crystal & method & remark & result \\
\hline
a-Sn18.3Si9.3Ga6.9O65.5 & r²SCAN+rVV10 & a learned potential made the glass; this method failed its lab check; its conductivities tend to be low & harmonic (Allen-Feldman) thermal conductivity at 600 K 0.777 W/m·K \\
a-Si:H (42 at.% H, mass density 1.776 g cm⁻³) & r²SCAN+rVV10 & a learned potential made the glass; this method failed its lab check; its conductivities tend to be low & harmonic (Allen-Feldman) thermal conductivity at 100 K 0.271 W/m·K; harmonic (Allen-Feldman) thermal conductivity at 150 K 0.340 W/m·K; harmonic (Allen-Feldman) thermal conductivity at 200 K 0.384 W/m·K; harmonic (Allen-Feldman) thermal conductivity at 250 K 0.414 W/m·K; harmonic (Allen-Feldman) thermal conductivity at 400 K 0.459 W/m·K; harmonic (Allen-Feldman) thermal conductivity at 500 K 0.473 W/m·K \\
a-Nb23.5Ga4.5Ti2.1O69.8 & r²SCAN+rVV10 & a learned potential made the glass; the cells have voids; this method failed its lab check; its conductivities tend to be low & harmonic (Allen-Feldman) thermal conductivity at 600 K 0.906 W/m·K \\
a-Ti18.5Bi17.8O63.7 & r²SCAN+rVV10 & a learned potential made the glass; this method failed its lab check; its conductivities tend to be low & harmonic (Allen-Feldman) thermal conductivity at 600 K 0.856 W/m·K \\
a-Sn16.2In8.5Ge7.7Al2.8O64.8 & r²SCAN+rVV10 & a learned potential made the glass; this method failed its lab check; its conductivities tend to be low & harmonic (Allen-Feldman) thermal conductivity at 600 K 0.840 W/m·K \\
a-IGO (Ga:In = 95:5) & r²SCAN+rVV10 & a learned potential made the glass; this method failed its lab check; its conductivities tend to be low & harmonic (Allen-Feldman) thermal conductivity at 100 K 0.486 W/m·K; harmonic (Allen-Feldman) thermal conductivity at 150 K 0.652 W/m·K; harmonic (Allen-Feldman) thermal conductivity at 200 K 0.763 W/m·K; harmonic (Allen-Feldman) thermal conductivity at 250 K 0.839 W/m·K; harmonic (Allen-Feldman) thermal conductivity at 400 K 0.960 W/m·K; harmonic (Allen-Feldman) thermal conductivity at 500 K 0.998 W/m·K \\
a-SiC0.435N0.739 (mass density 2.736 g cm⁻³) & r²SCAN+rVV10 & a learned potential made the glass; the glass is under strong stress; this method failed its lab check; its conductivities tend to be low & harmonic (Allen-Feldman) thermal conductivity at 600 K 1.66 W/m·K \\
amorphous germanium-tellurium-selenium (48 at.% Ge, 25 at.% Te and 27 at.% Se) & r²SCAN+rVV10 & a learned potential made the glass; this method failed its lab check; its conductivities tend to be low & harmonic (Allen-Feldman) thermal conductivity at 600 K 0.189 W/m·K \\
amorphous Si69P21Al10 oxide & r²SCAN+rVV10 & a learned potential made the glass; this method failed its lab check; its conductivities tend to be low & harmonic (Allen-Feldman) thermal conductivity at 600 K 1.09 W/m·K \\
a-IGZO (In:Ga:Zn = 48:28:24) & r²SCAN+rVV10 & a learned potential made the glass; this method failed its lab check; its conductivities tend to be low & harmonic (Allen-Feldman) thermal conductivity at 600 K 0.881 W/m·K \\
a-Al21.2Y18.8O60 & r²SCAN+rVV10 & a learned potential made the glass; this method failed its lab check; its conductivities tend to be low & harmonic (Allen-Feldman) thermal conductivity at 600 K 1.14 W/m·K \\
a-Al20.6Hf9.5La8O61.9 & r²SCAN+rVV10 & a learned potential made the glass; this method failed its lab check; its conductivities tend to be low & harmonic (Allen-Feldman) thermal conductivity at 600 K 1.03 W/m·K \\
amorphous Ge38Ga29Se33 & r²SCAN+rVV10 & a learned potential made the glass; this method failed its lab check; its conductivities tend to be low & harmonic (Allen-Feldman) thermal conductivity at 100 K 0.252 W/m·K; harmonic (Allen-Feldman) thermal conductivity at 150 K 0.279 W/m·K; harmonic (Allen-Feldman) thermal conductivity at 200 K 0.291 W/m·K; harmonic (Allen-Feldman) thermal conductivity at 250 K 0.297 W/m·K; harmonic (Allen-Feldman) thermal conductivity at 400 K 0.305 W/m·K; harmonic (Allen-Feldman) thermal conductivity at 500 K 0.306 W/m·K \\
amorphous germanium-silicon-antimony-tellurium (29 at.% Ge, 24 at.% Si, 16 at.% Sb and 31 at.% Te) & r²SCAN+rVV10 & a learned potential made the glass; this method failed its lab check; its conductivities tend to be low & harmonic (Allen-Feldman) thermal conductivity at 100 K 0.149 W/m·K; harmonic (Allen-Feldman) thermal conductivity at 150 K 0.158 W/m·K; harmonic (Allen-Feldman) thermal conductivity at 200 K 0.162 W/m·K; harmonic (Allen-Feldman) thermal conductivity at 250 K 0.164 W/m·K; harmonic (Allen-Feldman) thermal conductivity at 400 K 0.166 W/m·K; harmonic (Allen-Feldman) thermal conductivity at 500 K 0.167 W/m·K \\
amorphous germanium-arsenic-tellurium (24 at.% Ge, 36 at.% As and 40 at.% Te) & r²SCAN+rVV10 & a learned potential made the glass; this method failed its lab check; its conductivities tend to be low & harmonic (Allen-Feldman) thermal conductivity at 600 K 0.142 W/m·K \\
amorphous Sb35Ge13Se27Te25 & r²SCAN+rVV10 & a learned potential made the glass; this method failed its lab check; its conductivities tend to be low & harmonic (Allen-Feldman) thermal conductivity at 600 K 0.159 W/m·K \\
a-Si22.1Al6.9Ti5.5O65.5 & r²SCAN+rVV10 & a learned potential made the glass; this method failed its lab check; its conductivities tend to be low & harmonic (Allen-Feldman) thermal conductivity at 100 K 0.467 W/m·K; harmonic (Allen-Feldman) thermal conductivity at 150 K 0.650 W/m·K; harmonic (Allen-Feldman) thermal conductivity at 200 K 0.776 W/m·K; harmonic (Allen-Feldman) thermal conductivity at 250 K 0.868 W/m·K; harmonic (Allen-Feldman) thermal conductivity at 400 K 1.03 W/m·K; harmonic (Allen-Feldman) thermal conductivity at 500 K 1.09 W/m·K \\
a-In20.8Ge8.6Zn5.1Al4.7O60.7 & r²SCAN+rVV10 & a learned potential made the glass; this method failed its lab check; its conductivities tend to be low & harmonic (Allen-Feldman) thermal conductivity at 100 K 0.397 W/m·K; harmonic (Allen-Feldman) thermal conductivity at 150 K 0.519 W/m·K; harmonic (Allen-Feldman) thermal conductivity at 200 K 0.601 W/m·K; harmonic (Allen-Feldman) thermal conductivity at 250 K 0.658 W/m·K; harmonic (Allen-Feldman) thermal conductivity at 400 K 0.747 W/m·K; harmonic (Allen-Feldman) thermal conductivity at 500 K 0.774 W/m·K \\
a-Zr20.6Al13.1Ti1.8O64.5 & r²SCAN+rVV10 & a learned potential made the glass; this method failed its lab check; its conductivities tend to be low & harmonic (Allen-Feldman) thermal conductivity at 600 K 1.30 W/m·K \\
amorphous As41Te59 & r²SCAN+rVV10 & a learned potential made the glass; this method failed its lab check; its conductivities tend to be low & harmonic (Allen-Feldman) thermal conductivity at 600 K 0.130 W/m·K \\
amorphous germanium-tellurium-selenium (48 at.% Ge, 34 at.% Te and 18 at.% Se) & r²SCAN+rVV10 & a learned potential made the glass; this method failed its lab check; its conductivities tend to be low & harmonic (Allen-Feldman) thermal conductivity at 600 K 0.171 W/m·K \\
amorphous silicon-arsenic-selenium (31 at.% Si, 24 at.% As and 45 at.% Se) & r²SCAN+rVV10 & a learned potential made the glass; this method failed its lab check; its conductivities tend to be low & harmonic (Allen-Feldman) thermal conductivity at 100 K 0.141 W/m·K; harmonic (Allen-Feldman) thermal conductivity at 150 K 0.154 W/m·K; harmonic (Allen-Feldman) thermal conductivity at 200 K 0.162 W/m·K; harmonic (Allen-Feldman) thermal conductivity at 250 K 0.167 W/m·K; harmonic (Allen-Feldman) thermal conductivity at 400 K 0.173 W/m·K; harmonic (Allen-Feldman) thermal conductivity at 500 K 0.174 W/m·K \\
amorphous arsenic-selenium-sulfur (25 at.% As, 70 at.% Se and 5 at.% S) & r²SCAN+rVV10 & a learned potential made the glass; this method failed its lab check; its conductivities tend to be low & harmonic (Allen-Feldman) thermal conductivity at 100 K 0.127 W/m·K; harmonic (Allen-Feldman) thermal conductivity at 150 K 0.134 W/m·K; harmonic (Allen-Feldman) thermal conductivity at 200 K 0.137 W/m·K; harmonic (Allen-Feldman) thermal conductivity at 250 K 0.138 W/m·K; harmonic (Allen-Feldman) thermal conductivity at 400 K 0.140 W/m·K; harmonic (Allen-Feldman) thermal conductivity at 500 K 0.140 W/m·K \\
amorphous germanium-tellurium-sulfur (19 at.% Ge, 47 at.% Te and 34 at.% S) & r²SCAN+rVV10 & a learned potential made the glass; this method failed its lab check; its conductivities tend to be low & harmonic (Allen-Feldman) thermal conductivity at 100 K 0.115 W/m·K; harmonic (Allen-Feldman) thermal conductivity at 150 K 0.122 W/m·K; harmonic (Allen-Feldman) thermal conductivity at 200 K 0.125 W/m·K; harmonic (Allen-Feldman) thermal conductivity at 250 K 0.126 W/m·K; harmonic (Allen-Feldman) thermal conductivity at 400 K 0.128 W/m·K; harmonic (Allen-Feldman) thermal conductivity at 500 K 0.129 W/m·K \\